r²SCAN run on ilmenite-type magnesium titanate finished: energy given off on taking up solid Si = 0.48 eV per Si atom, mass that the first step takes up as Si = 17.1 %
r²SCAN run on gadolinium niobate in C2/c finished: energy given off on taking up solid Si = 1.03 eV per Si atom, mass that the first step takes up as Si = 16.5 %
r²SCAN run on double perovskite Ba2ScNbO6 in Fm-3m finished: energy given off on taking up solid Si = 1.00 eV per Si atom, mass that the first step takes up as Si = 10.2 %
r²SCAN run on wolframite-type scandium tantalate in P2/c finished: energy given off on taking up solid Si = 0.74 eV per Si atom, mass that the first step takes up as Si = 17.9 %
r²SCAN run on M'-type yttrium tantalate finished: energy given off on taking up solid Si = 0.67 eV per Si atom, mass that the first step takes up as Si = 15.6 %
r²SCAN run on thorium tantalum oxide (Th2Ta6O19) in P63/mcm (remark: the crystal is unstable) finished: energy given off on taking up solid Si = 0.92 eV per Si atom
r²SCAN run on calcium metatantalate in Pnma finished: energy given off on taking up solid Si = 0.68 eV per Si atom, mass that the first step takes up as Si = 20.9 %
r²SCAN run on double perovskite Ca2NbO6Sc finished: energy given off on taking up solid Si = 1.30 eV per Si atom, mass that the first step takes up as Si = 16.5 %
r²SCAN run on ZrTa2B6 in P63/mmc, species: Si finished: energy given off on taking up solid Si = 0.03 eV per Si atom, mass that the first step takes up as Si = 3.6 %
r²SCAN run on Ra2LuTaO6 in Fm-3m finished: energy given off on taking up solid Si = 0.61 eV per Si atom, mass that the first step takes up as Si = 5.7 %